InGaZnO4 in the amorphous state, O atom (neighbours Ga at 1.85 Å (which has 4 O), Zn at 2.05 Å (5 O), In at 2.17 Å (5 O), In at 2.42 Å (5 O)), defect-free, melt-quenched sample 6, broadened by 1 eV, energy scale aligned to the experimental peak of ZnO
functional: r2SCAN with a full core hole
remark: such values missed their lab check; a learned potential made the glass
photon energy at which the O K-edge absorption cross section first reaches 0.25 Mb: 531.97 eV
absorption-weighted mean photon energy ⟨E⟩ at the O K edge from 528 to 548 eV: 538.43 eV
1st peak energy in O K-XANES (of 4 peaks): 533.6 eV
E_peak (O K-edge XAS, 2nd of 4 peaks): 535.5 eV
E_peak (O K-edge absorption, peak 3 of 4): 540.1 eV
O K-edge XANES peak energy (peak 4 of 4): 541.9 eV